Compound, Case, Functional, A_iso(¹³C) [MHz], Axial component b of the carbon-13 hyperfine tensor (A∥ = a + 2b) [MHz], Site spin magnetisation (Voronoi-cell integration) [electrons]
4H-CSi, "nearest-neighbor Al_{Si}–O_{i} pair, 4H polytype, charge 0, spin 1/2, on the quasi-cubic site of Si, about Cs symmetry, nucleus: C with 4 Si at 1.86 to 1.90 Å, 2.84 Å from the atom with the most spin, mean of 2 alike", DD-PBE0 on HSE06 geometries, 17.7, 4.07, 0.037